the elementary step Mo(CH₂CHCHCH₂)₂* + * → Mo(CH₂CHCHCH₂)(CH₂CHCHCH)* + H* on Mo(110) was studied in RPBE//rev-vdW-DF2 (remark: this method puts whole depositions too far uphill), where its energy change of the surface reaction, each species adsorbed on its own equals -0.44 eV.

Within RPBE//rev-vdW-DF2, the reaction Ru(OH)F4* → RuF4* + OH* on Ru(0001) (remark: this method puts whole depositions too far uphill) is found to have an energy change of the surface reaction, each species adsorbed on its own of -0.01 eV.